Task: estimate the r²SCAN result for trigonal Sn2In4Au3 in P-3m1, trigonal (P-3m1 ordered phase, 67% dissimilar pairs).
Answer: D(E) averaged from about 0.2 eV below to about 0.2 eV above E_F 0.335 states/eV per atom and energy relative to the ordered P3m1 structure 0.695 meV atom⁻¹

Q: What does r²SCAN give for Au2In in I4/mmm?
A: The lowest ω_opt(Γ) (< 0 if imaginary) is 73.01 1/cm.

Q: What does MACE-MPA-0 (machine-learned potential) give for rhombohedral Cu3BiS3 in R-3, rhombohedral?
A: The Voigt–Reuss–Hill shear modulus is 16.64 GPa, the aggregate Young's modulus Y (VRH) is 44.86 GPa, the stiffness matrix element C11 is 79.05 GPa, the stiffness matrix element C12 is 41.49 GPa, the stiffness matrix element C13 is 33.05 GPa and the stiffness matrix element C33 is 71.64 GPa.

Q: What does GFN1-xTB (tight binding) give for a sheet of NbSe2 (+2.4% biaxial strain in its plane)?
A: The lowest ω_opt(Γ) (< 0 if imaginary) is 106.0 1/cm.

Task: estimate the PBE result for orthorhombic Ni2CoMn in Pmmm, orthorhombic (-1.5% uniaxial deformation along [001]).
Answer: magnetic moment 0.00 Bohr magnetons per atom

Q: What does AM05 give for alpha-MoSi2?
A: The D(E) averaged from about 0.2 eV below to about 0.2 eV above E_F is 0.087 states/eV per atom.

Q: What does PBE+D3(BJ) give for MoSSe in P3m1 (+3% biaxial strain in the (0001) plane, other dimensions held)?
A: The mean nearest-neighbour distance is 2.476 Å, the minimum first-shell distance around Se is 2.533 Å and the maximum first-shell Se–neighbour separation r_max is 2.541 Å.

Q: What does r²SCAN+rVV10 give for rhombohedral InYO3 in R32, rhombohedral (remark: doubtful)?
A: The reciprocal of the direction-averaged inverse hole effective mass is 1.692 m_e.

Q: What does r²SCAN give for monoclinic Ge8Se3Te5 in Cm, monoclinic (+3% (001) biaxial strain)?
A: The lattice parameter a is 7.916 Å, the b is 4.223 Å, the length of lattice vector c is 26.17 Å, the density is 5.535 g/cm³, the mean nearest-neighbour distance is 2.697 Å and the minimum first-shell distance around Se is 2.566 Å.

Task: estimate the r²SCAN+rVV10 result for rhombohedral Ge2Bi4Se3Te5 in R3m, rhombohedral.
Answer: volume 29.2 Å³ per atom

Q: What does PBEsol give for orthorhombic Zn3HgTe4 in Amm2, orthorhombic (-2% uniaxial deformation along [010])?
A: The lattice parameter a is 4.372 Å, the b is 8.568 Å, the length of lattice vector c is 12.51 Å, the density is 6.430 g/cm³, the mean nearest-neighbour distance is 2.643 Å and the minimum first-shell distance around Hg is 2.768 Å.

Task: estimate the PET-OMAD-S (machine-learned potential) result for In3B4As3Sb4 in R3m.
Answer: formation energy per atom 0.31 eV per atom